Computed values

## double perovskite Sr2CoOsO6 (I4/m, No. 87), (100)-oriented surface, 5.5-Å-thick slab
PBEsol+SOC results
remark: doubtful: it includes the strain energy of another functional's geometry
specific surface energy: 1.04 J m⁻²

## Cu8In (I4/mmm, No. 139), (110)-oriented surface, 11.0-Å-thick slab
HISS results
remark: doubtful: it includes the strain energy of another functional's geometry
specific surface energy: 1.51 J m⁻²

## Cs2WO2F4 (C2/m, No. 12), (010)-oriented surface, 6.1-Å-thick slab
HISS results
remark: doubtful: it includes the strain energy of another functional's geometry
specific surface energy: 0.17 J m⁻²

## MgAg2Cu (I-4m2, No. 119), (100)-oriented surface, 5.9-Å-thick slab
PET-OMat-S (machine-learned potential) results
specific surface energy: 0.96 J m⁻²

## PtCu3 (Pm-3m), (111) surface, 10.6 Å film
r2SCAN meta-GGA results
specific surface energy: 1.60 J m⁻²

## InNiBi (F-43m, No. 216), (110)-oriented surface, 6.7-Å-thick slab
DFT-LDA results
specific surface energy: 0.90 J m⁻²

## Ca3Sn (P63/mmc), (10-11) surface, 8.2 Å film
r2SCAN+SOC results
specific surface energy: 0.86 J m⁻²

## GaMoO4F (P4/nmm, No. 129), (100)-oriented surface, 10.2-Å-thick slab
r2SCAN meta-GGA results
remark: doubtful: it includes the strain energy of another functional's geometry
specific surface energy: 0.52 J m⁻²

## BaAg2GaGe (P4/nmm), (100) surface, 9.1 Å film
PET-OMAD-S (machine-learned potential) results
specific surface energy: 0.74 J m⁻²

## BaMgO2 (Pnma, No. 62), (001)-oriented surface, 12.0-Å-thick slab
HISS+SOC results
remark: doubtful: it includes the strain energy of another functional's geometry
specific surface energy: 0.91 J m⁻²

## MgCo4Ga3 (R-3m), (11-20) surface, 4.0 Å film
PET-OMat-S (machine-learned potential) results
specific surface energy: 1.42 J m⁻²

## Pb4CdTe5 (C2/m, No. 12), (100)-oriented surface, 11.6-Å-thick slab
HSE06 hybrid DFT results
specific surface energy: 0.34 J m⁻²